DFT results

zinc-blende SiGe [F-43m], B on Ge's site, an ordered alloy, charge -1, Td symmetry, local vibrational mode: the highest of 2, 3-fold degenerate | r2SCAN meta-GGA | harmonic frequency ω: 591 cm⁻¹ | harmonic vibrational frequency (64-site supercell, single k-point): 602 cm⁻¹ | harmonic wavenumber ν̃ after ¹¹B → ¹⁰B isotope substitution of the defect boron atom: 614 cm⁻¹
bare (0001)-oriented Ru, band of the skeletal bend at C bonded to two C and N (mixed with the skeletal bend at CH bonded to two C and Ru; the highest in wavenumber of 3 such; one mode per cell) at the reacting site after the step aniline → NHPh* + H* (aniline dissociates at a bond to H), 1.0 nm² per periodic cell | DFT (PBEsol) (remark: such values missed their lab check in r2SCAN+rVV10; the product may have lower forms) | harmonic frequency ω: 654 cm⁻¹
diamond cubic Si [Fd-3m], B on Si's site next to Sn on Si's site, charge -1, C3v symmetry, local vibrational mode: the highest of 2, 2-fold degenerate | PBEsol at r²SCAN's lattice | harmonic vibrational frequency (64-site supercell, single k-point): 658 cm⁻¹
tungstenite (WS2) [P63/mmc], H–H defect pair (H_i–H_i), 2H polytype, at the measured lattice, charge 0, C2h symmetry, local vibrational mode: the 3rd highest of 5, mainly a rattling of the whole H2 molecule | HSE06 hybrid DFT | harmonic frequency ω: 664 cm⁻¹
corundum (Al2O3), O–H defect pair (O_i–H_i), charge +1, C1 symmetry, local vibrational mode: the 3rd highest of 4, a bend or wag of H across its bond to O | HSE06 at r²SCAN's lattice | harmonic vibrational frequency (80-site supercell, single k-point): 1212 cm⁻¹
beta-Si3N4 [P63/m], H–C defect pair (H_i–C_Si), charge -3, C1 symmetry, local vibrational mode: the 3rd highest of 3 found about its light atoms, a bend or wag of H across its bond to C | HSE06 at r²SCAN's lattice (remark: further local modes may be missing) | harmonic frequency ω: 1276 cm⁻¹
baddeleyite-type HfO2, Y–C defect pair (Y_Hf–C_O), charge +3, at a 3-fold site of O, C1 symmetry, local vibrational mode: the 2nd highest of 2 | r2SCAN meta-GGA (remark: its lab check passed, but had no case like this) | harmonic frequency ω: 1289 cm⁻¹ | harmonic vibrational wavenumber after ¹²C → ¹³C isotopic substitution of the defect's C: 1262 cm⁻¹ | harmonic wavenumber after ¹⁶O → ¹⁸O isotopic substitution of one oxygen atom 1.29 Å from the defect's carbon: 1263 cm⁻¹
wurtzite GaN [P63mc], Li on Ga's site next to Sn on Ga's site, charge 0, C1 symmetry, local vibrational mode: the highest of 5, mostly of atoms other than the defect's Li, in a phonon gap | r2SCAN meta-GGA (remark: its lab check passed, but had no case like this) | harmonic frequency ω: 503 cm⁻¹
gaseous BCl2, name: boron dichloride | ωB97X-D3(BJ) | mode 1 harmonic frequency (3 modes sorted low to high): 284 cm⁻¹ | mode 2 harmonic frequency (3 modes sorted low to high): 712 cm⁻¹ | mode 3 harmonic frequency (3 modes sorted low to high): 1008 cm⁻¹
α-cristobalite SiO2(101) with 4.9 single silanols per nm², band of the scissor of SiH2 bonded to I and O (one mode per cell) at the reacting site before the step O-SiH2I* + H2O → O-SiH2(OH)* + HI (earlier: SiH2I2 binds at O-H and loses I as HI), 1.6 nm² cell | DFT (PBEsol) (remark: such values missed their lab check in r2SCAN+rVV10) | harmonic frequency ω: 910 cm⁻¹
2H-MoS2, W–O defect pair (W_Mo–O_S), 2H polytype, at the measured lattice, charge 0, Cs symmetry, local vibrational mode: the 2nd highest of 3 | r2SCAN meta-GGA (remark: may lie within the host's longitudinal optical band) | harmonic frequency ω: 496 cm⁻¹
diamond-cubic Ge [Fd-3m], interstitial H next to interstitial O, at the measured lattice, charge +1, C2 symmetry, local vibrational mode: the 3rd highest of 5 | HSE06 hybrid DFT | harmonic vibrational frequency (64-site supercell, single k-point): 641 cm⁻¹
gaseous Pd(CO)⁺, doublet, cation of: carbonylpalladium | ωB97X-D3(BJ) | mode 1 harmonic frequency (4 modes sorted low to high): 290 cm⁻¹ | mode 2 harmonic frequency (4 modes sorted low to high): 291 cm⁻¹ | mode 3 harmonic frequency (4 modes sorted low to high): 322 cm⁻¹ | mode 4 harmonic frequency (4 modes sorted low to high): 2332 cm⁻¹
HfZrO4 [Pc], Sc on Hf's site next to interstitial H, polar orthorhombic phase, Hf and Zr in alternate (001) planes, charge +1, C1 symmetry, local vibrational mode: the 2nd highest of 3, a bend or wag of H across its bond to O | r2SCAN meta-GGA | harmonic frequency ω: 975 cm⁻¹ | harmonic wavenumber after ¹⁶O → ¹⁸O isotopic substitution of one oxygen atom 0.98 Å from the defect's hydrogen: 972 cm⁻¹
AlAs, H in an interstitial position (H_i), charge +1, Cs but nearly C3v symmetry, local vibrational mode: the 2nd highest of 6 | PBEsol at r²SCAN's lattice (remark: may lie within the host's longitudinal optical band) | harmonic vibrational frequency (64-site supercell, single k-point): 408 cm⁻¹
4H-SiC [P63mc], H–Sc defect pair (H_i–Sc_Si), 4H polytype, charge 0, Cs symmetry, local vibrational mode: the 3rd highest of 4, a bend or wag of H across its bond to C | HSE06 at r²SCAN's lattice (remark: may lie within the host's longitudinal optical band) | harmonic frequency ω: 994 cm⁻¹
GaAs, N-for-As substitution (N_As), charge 0, Td symmetry, local vibrational mode: the only one, 3-fold degenerate | HSE06 at r²SCAN's lattice | harmonic vibrational frequency (64-site supercell, single k-point): 460 cm⁻¹
zinc-blende InP [F-43m], Be on In's site next to interstitial H, charge 0, C3v symmetry, local vibrational mode: the highest of 7 found about its light atoms, mainly a stretch of P-H | HSE06 at r²SCAN's lattice (remark: further local modes may be missing) | harmonic vibrational frequency (64-site supercell, single k-point): 2378 cm⁻¹
gaseous PbF3⁺, singlet, cation of: lead trifluoride | ωB97X-D3(BJ) | mode 1 harmonic frequency (6 modes sorted low to high): 82 cm⁻¹ | mode 2 harmonic frequency (6 modes sorted low to high): 87 cm⁻¹ | mode 3 harmonic frequency (6 modes sorted low to high): 131 cm⁻¹ | mode 4 harmonic frequency (6 modes sorted low to high): 641 cm⁻¹ | mode 5 harmonic frequency (6 modes sorted low to high): 669 cm⁻¹ | mode 6 harmonic frequency (6 modes sorted low to high): 670 cm⁻¹
gaseous Ru(CO)⁻, doublet, anion of: carbonylruthenium | ωB97X-D3(BJ) | mode 1 harmonic frequency (4 modes sorted low to high): 406 cm⁻¹ | mode 2 harmonic frequency (4 modes sorted low to high): 407 cm⁻¹ | mode 3 harmonic frequency (4 modes sorted low to high): 589 cm⁻¹ | mode 4 harmonic frequency (4 modes sorted low to high): 1857 cm⁻¹
gaseous MnH2⁻, quintet, anion of: manganese dihydride | ωB97X-D3(BJ) | mode 1 harmonic frequency (4 modes sorted low to high): 433 cm⁻¹ | mode 2 harmonic frequency (4 modes sorted low to high): 433 cm⁻¹ | mode 3 harmonic frequency (4 modes sorted low to high): 1358 cm⁻¹ | mode 4 harmonic frequency (4 modes sorted low to high): 1499 cm⁻¹
gaseous VOCl, name: chlorooxovanadium | ωB97X-D3(BJ) | mode 1 harmonic frequency (3 modes sorted low to high): 88 cm⁻¹ | mode 2 harmonic frequency (3 modes sorted low to high): 401 cm⁻¹ | mode 3 harmonic frequency (3 modes sorted low to high): 1108 cm⁻¹
gaseous Rh(CO)⁻, singlet, anion of: carbonylrhodium | ωB97X-D3(BJ) | mode 1 harmonic frequency (4 modes sorted low to high): 381 cm⁻¹ | mode 2 harmonic frequency (4 modes sorted low to high): 382 cm⁻¹ | mode 3 harmonic frequency (4 modes sorted low to high): 622 cm⁻¹ | mode 4 harmonic frequency (4 modes sorted low to high): 1907 cm⁻¹
gaseous PtO(OH), name: hydroxooxoplatinum | ωB97X-D3(BJ) | mode 1 harmonic frequency (6 modes sorted low to high): 111 cm⁻¹ | mode 2 harmonic frequency (6 modes sorted low to high): 408 cm⁻¹ | mode 3 harmonic frequency (6 modes sorted low to high): 723 cm⁻¹ | mode 4 harmonic frequency (6 modes sorted low to high): 731 cm⁻¹ | mode 5 harmonic frequency (6 modes sorted low to high): 955 cm⁻¹ | mode 6 harmonic frequency (6 modes sorted low to high): 3841 cm⁻¹